At the LAK on r2SCAN geometries level, an O atom (bonded to 2 In and 2 Zn; 2.97 Å from the defect) at an O vacancy holding one H (charge -1; as H on metal; the missing O was bonded to 1 In, 1 Ga and 2 Zn; nearest metals In at 1.7 Å, Zn at 2.1 Å, Zn at 2.2 Å, Ga at 2.6 Å and Ga at 3.5 Å) in amorphous indium gallium zinc oxide with an atomic ratio of In:Ga:Zn = 1:1:2 (remark: such values missed their lab check; a learned potential made the glass; metals trap two of the electrons, and in HSE06 such forms are almost never as stable as charge +1) shows a quadrupole coupling C_Q of ¹⁷O of 1.91 MHz.

At the LAK on r2SCAN geometries level, an O atom (bonded to 4 In at 2.10 to 2.31 Å) in amorphous oxide of In and Zn in the atomic ratio 5:1 (defect-free, quenched sample 6) (remark: such values missed their lab check; a learned potential made the glass) shows a quadrupole coupling C_Q of ¹⁷O of -1.95 MHz.

At the HSE06 on r2SCAN geometries level, an O atom (neighbours Ga at 1.89 Å (which has 4 O), Ga at 1.89 Å (4 O), In at 2.21 Å (5 O); 2.49 Å from the defect) at interstitial H (charge -1; as H on metal; nearest metals In at 1.7 Å, Ga at 2.4 Å, Ga at 2.9 Å, In at 2.9 Å and In at 3.2 Å) in amorphous indium gallium zinc oxide with an atomic ratio of In:Ga:Zn = 3:1:1 (remark: such values missed their lab check; a learned potential made the glass; usually not the lowest form at this charge) shows a quadrupole coupling C_Q of ¹⁷O of 5.40 MHz and a field-gradient asymmetry η of 0.81.

At the LAK on r2SCAN geometries level, an O atom (bonded to 3 In; 3.41 Å from the defect) at an O vacancy holding one H (charge +1; as H on metal; the missing O was bonded to 1 In and 2 Ga; nearest metals Ga at 1.9 Å, Ga at 1.9 Å, In at 2.4 Å, In at 3.4 Å and Ga at 3.5 Å) in amorphous oxide of In and Ga in the atomic ratio 1:1 (remark: such values missed their lab check; a learned potential made the glass) shows a quadrupole coupling C_Q of ¹⁷O of 5.04 MHz.

At the LAK on r2SCAN geometries level, an O atom (bonded to 3 In at 2.05 to 2.10 Å) in amorphous oxide of In and Ga in the atomic ratio 3:1 (defect-free, quenched sample 7) (remark: such values missed their lab check; a learned potential made the glass) shows a quadrupole coupling C_Q of ¹⁷O of 4.06 MHz.

At the LAK on r2SCAN geometries level, an O atom (bonded to 1 In, 1 Ga and 1 Zn; to 2 In, 1 Ga and 1 Zn without the defect; 2.65 Å from the defect) at interstitial H (charge -1; as H on metal; nearest metals Ga at 1.6 Å, In at 2.1 Å, In at 2.9 Å, Zn at 3.4 Å and Ga at 3.7 Å) in amorphous In-Ga-Zn oxide (In:Ga:Zn = 2:1:3) (remark: such values missed their lab check; a learned potential made the glass; usually not the lowest form at this charge; includes a lasting rearrangement of the glass) shows a quadrupole coupling C_Q of ¹⁷O of 3.45 MHz.

At the HSE06 on r2SCAN geometries level, an O atom (neighbours Zn at 1.92 Å (which has 3 O), In at 2.07 Å (6 O), In at 2.14 Å (4 O); 2.65 Å from the defect) at an O vacancy with one H 2.2 Å away (charge -1; as H on metal; the missing O was bonded to 2 In and 1 Ga; the metals nearest to the vacant site are In at 1.4 Å, In at 1.9 Å, Ga at 2.9 Å, Zn at 3.0 Å and Ga at 3.1 Å) in amorphous InGaZnO4 of low density (5.53 g/cm³) (remark: such values missed their lab check; a learned potential made the glass; it may ionize in a larger cell; metals trap two of the electrons, and in HSE06 such forms are almost never as stable as charge +1) shows a quadrupole coupling C_Q of ¹⁷O of 4.61 MHz and a field-gradient asymmetry η of 0.43.

At the r2SCAN with semicore states level, an O atom (bonded to 1 Ga and 2 Zn at 1.83 to 1.96 Å) (the lower in coupling of 2 such) in amorphous oxide of Ga and Zn in the atomic ratio 1:2 (defect-free, quenched sample 7) (remark: such values missed their lab check; a learned potential made the glass; the sign means little, as η is near 1) shows a quadrupole coupling C_Q of ¹⁷O of -3.77 MHz.

At the HSE06 on r2SCAN geometries level, an O atom (bonded to 2 Ga and 1 Zn; 3.71 Å from the defect) at an O vacancy with one H 2.2 Å away (charge -1; as H on metal; the missing O was bonded to 3 Ga; the metals nearest to the vacant site are Ga at 1.6 Å, Ga at 1.6 Å, Ga at 2.5 Å, Ga at 3.2 Å and Ga at 3.3 Å) in amorphous indium gallium zinc oxide with an atomic ratio of In:Ga:Zn = 1:3:2 (remark: such values missed their lab check; a learned potential made the glass; metals trap two of the electrons, and in HSE06 such forms are almost never as stable as charge +1) shows a quadrupole coupling C_Q of ¹⁷O of 5.90 MHz.

At the LAK on r2SCAN geometries level, an O atom (bonded to 2 Ga and 2 Zn; 3.15 Å from the defect) at an O vacancy holding one H (charge -1; as H on metal; the missing O was bonded to 1 In, 1 Ga and 1 Zn; nearest metals Ga at 1.6 Å, Zn at 1.7 Å, In at 2.5 Å, Zn at 3.2 Å and Ga at 3.2 Å) in amorphous indium gallium zinc oxide with an atomic ratio of In:Ga:Zn = 1:2:1 (remark: such values missed their lab check; a learned potential made the glass; metals trap two of the electrons, and in HSE06 such forms are almost never as stable as charge +1) shows a quadrupole coupling C_Q of ¹⁷O of 2.72 MHz.

According to HSE06 on r2SCAN geometries, an O atom (bonded to 4 In; 3.51 Å from the defect) at an O vacancy with one H 2.3 Å away (charge -1; as H on metal; the missing O was bonded to 3 In; the metals nearest to the vacant site are In at 1.5 Å, In at 1.9 Å, In at 2.3 Å, In at 3.1 Å and In at 3.5 Å) in amorphous indium gallium zinc oxide with an atomic ratio of In:Ga:Zn = 10:1:1 (remark: such values missed their lab check; a learned potential made the glass; it may ionize in a larger cell; metals trap two of the electrons, and in HSE06 such forms are almost never as stable as charge +1) has a quadrupole coupling C_Q of ¹⁷O of 3.34 MHz.

According to r2SCAN with semicore states, an O atom (bonded to 3 Ga at 1.83 to 1.90 Å) in amorphous oxide of Ga and Zn in the atomic ratio 5:1 (defect-free, quenched sample 4) (remark: such values missed their lab check; a learned potential made the glass) has a quadrupole coupling C_Q of ¹⁷O of 5.60 MHz.

According to LAK on r2SCAN geometries, an O atom (bonded to 3 Ga; 2.84 Å from the defect) at interstitial H (charge -1; as a hydroxyl; nearest metals Zn at 2.4 Å, Ga at 2.5 Å, Ga at 2.6 Å, Zn at 2.6 Å and Ga at 2.9 Å) in amorphous oxide of Ga and Zn in the atomic ratio 1:1 (remark: such values missed their lab check; a learned potential made the glass; metals trap two of the electrons) has a quadrupole coupling C_Q of ¹⁷O of 5.64 MHz.

According to LAK on r2SCAN geometries, an O atom (bonded to 3 In and 1 Zn; 2.61 Å from the defect) at an O vacancy (charge +2; the missing O was bonded to 4 In; nearest metals In at 2.4 Å, In at 2.4 Å, In at 2.7 Å, In at 2.9 Å and Zn at 3.6 Å) in amorphous In-Zn oxide (In:Zn = 2:1) (remark: such values missed their lab check; a learned potential made the glass) has a quadrupole coupling C_Q of ¹⁷O of 4.07 MHz.

According to r2SCAN with semicore states, an O atom (bonded to 1 In and 2 Ga at 1.84 to 2.22 Å) in amorphous oxide of In and Ga in the atomic ratio 1:2 (defect-free, quenched sample 8) (remark: such values missed their lab check; a learned potential made the glass) has a quadrupole coupling C_Q of ¹⁷O of 4.52 MHz.

According to LAK on r2SCAN geometries, an O atom (bonded to 2 Ga and 1 Zn; 2.88 Å from the defect) at an O vacancy with one H 2.5 Å away (charge +1; as H on metal; the missing O was bonded to 3 Ga; the metals nearest to the vacant site are Ga at 1.8 Å, Ga at 2.2 Å, Ga at 2.3 Å, Zn at 2.8 Å and Ga at 3.1 Å) in amorphous indium gallium zinc oxide with an atomic ratio of In:Ga:Zn = 1:4:1 (remark: such values missed their lab check; a learned potential made the glass) has a quadrupole coupling C_Q of ¹⁷O of 5.25 MHz.

At the r2SCAN level, an O atom (of a hydroxyl; neighbours Zn at 1.90 Å (which has 4 O), Zn at 2.21 Å (5 O), In at 2.30 Å (6 O); H at 0.997 Å; 1.0 Å from the defect) at interstitial H (charge -1; as a hydroxyl; nearest metals Zn at 2.3 Å, Zn at 2.4 Å, Ga at 2.6 Å, Zn at 2.6 Å and In at 3.0 Å) in amorphous indium gallium zinc oxide with an atomic ratio of In:Ga:Zn = 1:3:6 (remark: such values missed their lab check; a learned potential made the glass; metals trap two of the electrons, and in HSE06 such forms are almost never as stable as charge +1; includes a lasting rearrangement of the glass; the sign means little, as η is near 1) shows a quadrupole coupling C_Q of ¹⁷O of -3.91 MHz and a field-gradient asymmetry η of 0.95.

According to r2SCAN, an O atom (neighbours Ga at 1.81 Å (which has 4 O), Ga at 1.89 Å (5 O), Ga at 2.00 Å (4 O); 2.4 Å from the defect) at an O vacancy with one H 4.1 Å away (charge +1; as H on metal; the missing O was bonded to 3 Ga; the metals nearest to the vacant site are Ga at 2.2 Å, Ga at 2.6 Å, Ga at 2.9 Å, Ga at 3.1 Å and Ga at 3.1 Å) in amorphous oxide of In and Ga in the atomic ratio 1:5 (remark: such values missed their lab check; a learned potential made the glass) has a quadrupole coupling C_Q of ¹⁷O of 3.87 MHz and a field-gradient asymmetry η of 0.73.

According to r2SCAN, an O atom (bonded to 1 In, 2 Ga and 1 Zn; 2.58 Å from the defect) at interstitial H (charge +1; as a hydroxyl; nearest metals Zn at 2.4 Å, Ga at 2.4 Å, Zn at 2.6 Å, In at 2.7 Å and Ga at 2.8 Å) in amorphous indium gallium zinc oxide with an atomic ratio of In:Ga:Zn = 1:1:4 (remark: such values missed their lab check; a learned potential made the glass; includes a lasting rearrangement of the glass) has a quadrupole coupling C_Q of ¹⁷O of -2.28 MHz and a field-gradient asymmetry η of 0.74.

At the r2SCAN level, an O atom (neighbours Ga at 1.80 Å (which has 3 O), Ga at 1.86 Å (4 O), Zn at 1.99 Å (4 O); 2.76 Å from the defect) at an O vacancy (charge +2; the missing O was bonded to 2 Ga and 1 Zn; nearest metals Ga at 2.1 Å, Zn at 2.6 Å, Zn at 3.0 Å, Ga at 3.3 Å and Zn at 3.4 Å) in amorphous oxide of Ga and Zn in the atomic ratio 1:5 (remark: such values missed their lab check; a learned potential made the glass) shows a quadrupole coupling C_Q of ¹⁷O of 5.29 MHz and a field-gradient asymmetry η of 0.52.

At the HSE06 on r2SCAN geometries level, an O atom (bonded to 1 Ga and 3 Zn; 2.44 Å from the defect) at an O vacancy holding two H (charge +2; as one H on metal and a hydroxyl; the missing O was bonded to 2 Ga and 1 Zn; nearest metals Ga at 1.7 Å, Zn at 2.0 Å, Ga at 2.5 Å, Zn at 2.9 Å and Ga at 3.1 Å) in amorphous oxide of Ga and Zn in the atomic ratio 2:1 (remark: such values missed their lab check; a learned potential made the glass; includes a lasting rearrangement of the glass) shows a quadrupole coupling C_Q of ¹⁷O of 3.53 MHz.

At the r2SCAN with semicore states level, an O atom (bonded to 3 In and 1 Zn at 2.11 to 2.20 Å) in amorphous indium gallium zinc oxide with an atomic ratio of In:Ga:Zn = 2:1:1 (defect-free, quenched sample 8) (remark: such values missed their lab check; a learned potential made the glass) shows a quadrupole coupling C_Q of ¹⁷O of -0.96 MHz.

According to r2SCAN with semicore states, an O atom (bonded to 4 Zn at 1.91 to 2.03 Å) in amorphous oxide of In and Zn in the atomic ratio 1:3 (defect-free, quenched sample 5) (remark: such values missed their lab check; a learned potential made the glass) has a quadrupole coupling C_Q of ¹⁷O of 1.12 MHz.

At the r2SCAN level, an O atom (bonded to 2 In and 2 Ga; to 1 In and 2 Ga without the defect; 3.52 Å from the defect) at an O vacancy (charge 0; the missing O was bonded to 4 In; nearest metals In at 2.0 Å, In at 2.1 Å, In at 2.5 Å, In at 2.7 Å and Ga at 3.4 Å) in amorphous In-Ga-Zn oxide (In:Ga:Zn = 4:1:1) (remark: such values missed their lab check; a learned potential made the glass) shows a quadrupole coupling C_Q of ¹⁷O of 4.46 MHz and a field-gradient asymmetry η of 0.48.

According to LAK on r2SCAN geometries, an O atom (bonded to 2 In and 2 Zn at 2.00 to 2.20 Å) in amorphous oxide of In and Zn in the atomic ratio 1:1 (defect-free, quenched sample 7) (remark: such values missed their lab check; a learned potential made the glass) has a quadrupole coupling C_Q of ¹⁷O of -0.96 MHz.

At the LAK on r2SCAN geometries level, an O atom (bonded to 3 Ga; 2.89 Å from the defect) at an O vacancy (charge +2; the missing O was bonded to 3 Ga; nearest metals Ga at 2.1 Å, Ga at 2.1 Å, Ga at 2.2 Å, Ga at 3.1 Å and Ga at 3.1 Å) in amorphous Ga2O3 (remark: such values missed their lab check; a learned potential made the glass) shows a quadrupole coupling C_Q of ¹⁷O of 5.48 MHz.

According to r2SCAN, an O atom (bonded to 3 In and 1 Ga; 3.75 Å from the defect) at an O vacancy holding one H (charge -1; as H on metal; the missing O was bonded to 3 In and 1 Ga; nearest metals In at 1.9 Å, Ga at 2.1 Å, In at 2.1 Å, In at 2.6 Å and In at 3.3 Å) in amorphous oxide of In and Ga in the atomic ratio 2:1 (remark: such values missed their lab check; a learned potential made the glass; the structure isn't a minimum in HSE06; it may ionize in a larger cell; metals trap two of the electrons, and in HSE06 such forms are almost never as stable as charge +1) has a quadrupole coupling C_Q of ¹⁷O of 2.36 MHz and a field-gradient asymmetry η of 0.53.

At the LAK on r2SCAN geometries level, an O atom (bonded to 2 In and 2 Ga; 3.95 Å from the defect) at an O vacancy holding two H (charge +2; as one H on metal and a hydroxyl; the missing O was bonded to 2 In and 1 Ga; nearest metals In at 2.0 Å, In at 2.1 Å, Ga at 2.8 Å, Ga at 3.0 Å and Ga at 3.4 Å) in amorphous indium gallium zinc oxide with an atomic ratio of In:Ga:Zn = 3:2:1 (remark: such values missed their lab check; a learned potential made the glass) shows a quadrupole coupling C_Q of ¹⁷O of -2.06 MHz.

According to LAK on r2SCAN geometries, an O atom (bonded to 4 In at 2.05 to 2.36 Å) in amorphous In2O3 (defect-free, quenched sample 5) (remark: such values missed their lab check; a learned potential made the glass) has a quadrupole coupling C_Q of ¹⁷O of 2.42 MHz.

At the HSE06 on r2SCAN geometries level, an O atom (bonded to 1 In and 3 Zn; to 1 In and 4 Zn without the defect; 3.25 Å from the defect) at an O vacancy holding one H (charge -1; as H on metal; the missing O was bonded to 1 In and 3 Zn; nearest metals Zn at 1.9 Å, Zn at 2.0 Å, Zn at 2.1 Å, In at 2.6 Å and Zn at 3.1 Å) in amorphous oxide of In and Zn in the atomic ratio 1:5 (remark: such values missed their lab check; a learned potential made the glass; metals trap two of the electrons, and in HSE06 such forms are almost never as stable as charge +1) shows a quadrupole coupling C_Q of ¹⁷O of -2.25 MHz.

According to r2SCAN, an O atom (bonded to 2 In and 2 Zn; 3.23 Å from the defect) at interstitial H (charge +1; as a hydroxyl; nearest metals In at 2.4 Å, In at 2.4 Å, Ga at 2.4 Å, Zn at 2.6 Å and Zn at 3.2 Å) in amorphous In-Ga-Zn oxide (In:Ga:Zn = 3:1:2) (remark: such values missed their lab check; a learned potential made the glass) has a quadrupole coupling C_Q of ¹⁷O of -2.21 MHz and a field-gradient asymmetry η of 0.52.